Formula & Space group & Case & Functional & Remark & Ionization energy [eV] \\
\hline
(010) triclinic ScSeS surface & P-1, #2 & 9.6 Å thick & HSE06 & - & 6.21 \\
orthorhombic Sr2GeO4 (strontium orthogermanate) & Fddd, #70 & (010)-oriented surface, 10.4 Å thick & OFR2 & - & 5.04 \\
(11-20) trigonal InAlBP3 surface & P3m1, #156 & 5.6 Å thick & PBEsol & - & 4.93 \\
(11-20) rhombohedral Cd2Zn3S2Te3 surface & R3m, #160 & 6.3 Å thick & PBEsol & - & 5.45 \\
(11-20) rhombohedral ordered Hg0.5Mg0.5Te surface & R3m, #160 & 6.9 Å thick & PBEsol & - & 5.26 \\
orthorhombic NaC (disodium acetylide) & Immm, #71 & (010)-oriented surface, 13.5 Å thick & r²SCAN & - & 5.39 \\
(11-20) rhombohedral RbK4CuSb2 surface & R-3m, #166 & 11.8 Å thick & SCAN+rVV10 & - & 2.63 \\
(010) orthorhombic Mg2HgS3 surface & Fdd2, #43 & 6.1 Å thick & HSE12 & - & 6.90 \\
(010) monoclinic CdHgZnSe3 surface & Cm, #8 & 8.4 Å thick & HISS & - & 6.42 \\
SrAgTeF & P4/nmm & (100) surface, 10.7 Å film & LDA & - & 3.35 \\
(110) tetragonal CsKPdH2 surface & I4mm, #107 & 12.0 Å thick & r²SCAN & - & 2.91 \\
PtS2 & - & neutral S vacancy in a sheet, 36-atom cell & r²SCAN & doubtful & 6.10 \\
BaCrO4 & I41/amd & (100) surface, 11.7 Å film & r²SCAN & - & 7.16 \\
(11-20) rhombohedral InAl4N2P3 surface & R3m, #160 & 5.5 Å thick & HSE06 & - & 5.76 \\
(100) monoclinic YAgS2 surface & C2, #5 & 10.0 Å thick & r²SCAN+D3(BJ)-ATM & - & 6.26 \\
monoclinic ordered Sb2S0.5Te2.5 & Cm, #8 & free-standing 2D crystal, 3 ML & rVV10 & doubtful & 4.64 \\
(11-20) rhombohedral ordered In0.5Ga0.5O surface & R-3m, #166 & 9.0 Å thick & TASK & - & 3.88 \\
CdIn4P4Se & R3m & (11-20) surface, 6.3 Å film & r²SCAN & - & 5.47 \\
(100) tetragonal Cs2PtF4Cl2 surface & I4/mmm, #139 & 13.9 Å thick & r²SCAN & - & 7.04 \\
orthorhombic BiSbSe3 & Pmn21, #31 & free-standing 2D crystal, 2 ML & SG4 & - & 5.09 \\
Pb2CdSn2S5 & R-3m & (11-20) surface, 8.1 Å film & r²SCAN & - & 4.74 \\
RbKCaH4 & I4mm & (100) surface, 6.6 Å film & PBEsol & - & 3.83 \\
rhombohedral Sb2S2Te & R-3m, #166 & free-standing 2D crystal, 2 ML & PBEsol+D3 & - & 5.55 \\
YFeF6 & C2/m & sheet, 1 layer & rVV10 & - & 8.25 \\